[r2SCAN+rVV10] tetragonal CsAuI3 perovskite in I4/mmm: CBM effective mass = 0.20 m0
[DFT (r2SCAN)] Zr₂VB₆ in P6/mmm: mean Bader basin volume V_Bader of Zr = 11.4 Å3, mean Bader basin volume V_Bader of V = 9.5 Å3, mean Bader basin volume V_Bader of B = 9.0 Å3
[DFT (r2SCAN)] TiTaPt₂ in P4/mmm: mean Bader charge on titanium atoms = 1.40 e, mean Bader charge on tantalum atoms = 1.18 e, mean Bader charge on platinum atoms = -1.29 e
[DFT (r2SCAN)] YbSiN2 in P21/c: r2SCAN Eg w/o SOC = 0.91 eV